rock-salt magnesium oxide, Sn_Mg center, +1 charge state, total spin 1/2, nearly octahedral (O_h) symmetry; PBEsol on HSE06 geometries (remark: this charge is never the stable one); net unpaired spin on all magnesium atoms combined 0.10 electrons; net unpaired spin on all oxygen atoms combined 0.61 electrons; net unpaired spin on all tin atoms combined 0.29 electrons